compound; symmetry; method; computed band gap [eV]
PuAsSe; #129; PBEsol; 0.00